Crystal  System  Method  Remark  Lowest-energy charge state throughout the monolayer WS2 gap [e]
O dangling bond (backed by two Hf) with Cl in place of the O near the interface of amorphous HfO2 on monolayer WS2  a-HfO2 side of interface 2, d = 1.4 Å  HSE06+D3(BJ)  one site in one model; shallow levels aren't counted  0.00